Within r2SCAN-D4//ωB97X-D3(BJ), gaseous Mo(MeCp)(CO)(NO) (name: carbonyl(methylcyclopentadienyl)(nitrosyl)molybdenum) is found to have a relative electronic energy of the triplet (singlet = 0) of 0.26 eV. The band of the antisymmetric Mo-F stretch of F bonded to Mo (mixed with the Mo-O stretch of OH bonded to Mo; bend of OH bonded to two Al; the higher in wavenumber of 2 such; one mode per cell) at the reacting site after the step O-MoF5* + H2O → O-MoF4(OH)* + HF (earlier: MoF6 binds at O-H and loses F as HF) on hydroxylated α-Al2O3(0001) slab bearing 15.3 bridging OH per square nanometer of surface (1.4 nm² surface cell) was studied in rev-vdW-DF2 (remark: not checked against measurements; the product may have lower forms; less sure, as it couples to atoms that were held), where its surface-normal component of the infrared intensity per cell equals 4.3 km/mol.